Simulation summary

Formula	Symmetry	System	Method	Remark	Result
CdBe2Zn2Se5	R3m	-	PBEsol	-	calculated band gap E_g 1.4 eV
alpha-NSe	-	at 1 GPa	HSE06+D3(BJ)	without LO-TO splitting	highest Γ-point phonon frequency 852 cm⁻¹
Sc-Hf-Zr-Ni compound Sc₃HfZr₂Ni₆	C2/m	-	optB88-vdW	-	near-Fermi-level density of states (DOS, window half-width ≈ 0.4 eV) 0.888 states/eV per atom
AlIn₅P₄As₂	P3m1	+2.4% biaxial strain in the (0001) plane	r2SCAN	-	calculated E_g^dir 0.820 eV
RhCu5	Cmmm	-	HSE06	without LO-TO splitting	highest Γ-point phonon frequency 240 cm⁻¹
Be₂Rb₂Br₅Cl	Cm	-	AM05	doubtful: it includes the strain energy of another functional's geometry	formation energy per atom -1.4 eV/atom
VCa₂AsO₇	Cm	+1% uniaxial strain along [100], other dimensions held	mBEEF	-	total energy per atom referenced to zero strain 0.428 meV atom⁻¹; tension-positive uniaxial stress 0.937 GPa
Y₂SiMoO₈	I4̄	+2.4% biaxial strain in the (001) plane, other dimensions held	HSE06	-	calculated band gap E_g 3.6 eV
Si₇C	Amm2	-1% biaxial strain in the (010) plane	LDA	-	near-Fermi-level density of states (DOS, window half-width ≈ 0.2 eV) 0.121 states/eV per atom
Sc-Rh-Pd compound Sc₄RhPd₃	P4/mmm	-	HSE03	doubtful	near-Fermi-level density of states (DOS, window half-width ≈ 0.2 eV) 0.462 states/eV per atom
Hg₂Mg₂S₃Se	R3m	-3% biaxial strain in the (11-20) plane, other dimensions held	PBEsol	without LO-TO splitting	highest Γ-point phonon frequency 376 cm⁻¹
BaCu₂P₂ (barium copper phosphide)	P4/nmm	-	PBEsol	without LO-TO splitting	highest Γ-point phonon frequency 280 cm⁻¹
HfZrO4	I-4m2	at 5 GPa	PBEsol	-	mean atomic volume 14 A^3/atom
BaScZn₂Ge₂ (barium scandium zinc germanide)	P3̄m1	-	MACE-MPA-0 (machine-learned potential)	-	lowest optical phonon frequency at Γ (imaginary shown as negative) 60.11 cm⁻¹
Co-Ni-Ag compound Co₂Ni₃Ag	P4/mmm	+0.75% biaxial strain in the (001) plane	HSE06	-	total magnetic moment per atom 1.1 Bohr magnetons per atom
Zr₂SbP	P6₃/mmc	-	r2SCAN	-	near-Fermi-level density of states (DOS, window half-width ≈ 0.2 eV) 0.248 states/eV per atom